Computed values

Crystal, Space group, Theory, Remark, "E_mix (ref. Y3InN4 and Y3InP4, both Pm-3m) [meV/atom]"
Y3InP2N2, P4/mmm, SCAN, doubtful: it includes the strain energy of another functional's geometry, 329.1
tetragonal InY3PN3, "P4/mmm, No. 123", DFT (r2SCAN), doubtful: the cell and its end members may not have kept one structure, 269.9